Computed values

Within r2SCAN meta-GGA, Hf2Sc2O7 [No. 38] is found to have a volume of 11.5 Å³/atom.
Mo2GaC MAX phase [P63/mmc] was studied in r2SCAN meta-GGA, where its formation energy equals -0.13 eV/atom.
Within TASK, Be3SrO4 [No. 190] is found to have a calculated excess of the least direct gap over the band gap in TASK of 0.00 eV.
AlYH6 [No. 166] (temperature: 600, doping: 21) was studied in a relaxation time of 10 fs in r²SCAN with spin-orbit coupling, where its peak power factor with electrons at 600 K for 10 fs equals 48.1 μW/(cm K²) and its peak power factor with holes at 600 K for 10 fs equals 97.5 μW/(cm K²).
CsBF4 [No. 216] was studied in r2SCAN meta-GGA, where its static dielectric constant equals 4.4.
Pr6O7Se2 [No. 157] was studied in r²SCAN, of the electrons alone, at long wavelengths, where its refractive index equals 2.171 and its birefringence equals 0.010.
CaZn2As2 [P-3m1] was studied in HSE06 hybrid DFT, where its calculated band gap equals 1.29 eV.
Within phonons alone in r²SCAN, at 300 K, MoV3P4 [No. 187] is found to have a mean free path of electrons at 300 K in r2SCAN of 8.1 nm.
Within r2SCAN meta-GGA, scheelite-type SrMoO4 [I41/a] is found to have a static dielectric constant of 9.2. In experiments on it, the static permittivity is 9.49 (ceramic, microwave frequency).
HfSrS3 [No. 62] was studied in r²SCAN+rVV10, where its lowest optical vibration at Γ equals 43 cm⁻¹ and its highest vibration at Γ, with the longitudinal shift equals 370 cm⁻¹.
Within r2SCAN meta-GGA, Be2NiTi [No. 123] is found to have a formation energy of -0.26 eV/atom.
WS2 [No. 166] was studied in r²SCAN+D4, where its magnetic moment equals 0.00 μB/atom.
Ca3AsCl3 [Pm-3m] was studied in the Bethe-Salpeter equation (on r²SCAN's bands), where its binding energy of the lowest singlet exciton by the Bethe-Salpeter equation equals 0.304 eV and its height of the lowest singlet exciton above the lowest triplet equals 113.0 meV.
CaBeAl2B [I4mm] was studied in r2SCAN meta-GGA, where its density equals 2.57 g/cm³ and its states at Fermi level equals 0.17 per eV per atom.
Within r²SCAN+rVV10, BiBaK [No. 194] is found to have a magnetic moment of 0.00 μB/atom.
Within r2SCAN meta-GGA, AuNaH3 [No. 12] is found to have a formation energy of -0.14 eV/atom.
Within r2SCAN meta-GGA, Al3UC3 [No. 194] is found to have a volume of 12.5 Å³/atom.
PdTe [No. 129] was studied in r2SCAN meta-GGA, where its formation energy equals -0.23 eV/atom. Experiment gives PdTe (P63/mmc) a formation enthalpy of -9 kcal/mol (298 K).
Within rev-vdW-DF2, CsBiF4 [P21] is found to have a density of 5.78 g/cm³ and an energy above competing phases of 18 meV/atom.
Within strained cells' levels (r²SCAN, without spin-orbit coupling), Zn5TeSe4 [No. 119] (temperature: 300, bands: hse06, carriers: holes, doping: 19) is found to have a holes' deformation potential of 2.9 eV.
AuRa [No. 194] was studied in r2SCAN meta-GGA, where its energy above competing phases equals 30 meV/atom and its states at Fermi level equals 0.53 per eV per atom.
Within the Wannier-Mott model (on r²SCAN's masses and permittivity), TlCl [No. 141] is found to have a radius of the exciton by the Wannier-Mott model of 10.3 Å and a binding energy of the exciton by the Wannier-Mott model of 0.148 eV.
Rb3PdAuO4 [Cmcm] was studied in r2SCAN meta-GGA, where its formation energy equals -1.10 eV/atom.
Within r²SCAN+rVV10, ZnB2Se4 [No. 82] is found to have a Fröhlich coupling α of the electrons of 0.29, a binding of the electrons' large polaron of 10.5 meV, a Fröhlich coupling α of the holes of 0.50, a binding of the holes' large polaron of 18.2 meV, a mean energy of the longitudinal polar phonons of 36 meV and a static permittivity behind the polarons of 8.9.